Simulation summary

yttrium metaborate (YB3O6) (space group Ibam), (100) in-plane biaxial strain of -2.4% by PET-OMat-S (machine-learned potential) -> volume 10 Å³ per atom
MgZnAsCl (space group P3m1) by PET-MAD-S 1.6 (machine-learned potential) (remark: doubtful: the cell's symmetry or starting geometry may have kept it from a lower structure) -> volume 26 Å³ per atom
TiPBr (space group P-6m2), (0001) in-plane biaxial strain of +1.5% by LDA -> volume 22 Å³ per atom
tungsten(VI) sulfide (WS3) (space group Pm-3m) by PET-OMAD-S (machine-learned potential) -> volume 25 Å³ per atom